Calculated properties

Task: estimate the DD-r²SCANH result for a substitutional Y impurity at the Ba site (YBa) (8-fold site) in Ba2Sc2O5 (P4/mmm, no. 123) (substituted fraction x = 1/8) (remark: doubtful).
Answer: net spin magnetic moment per cell 0.500 μ_B and largest single-site spin moment (m_max) 0.018 μ_B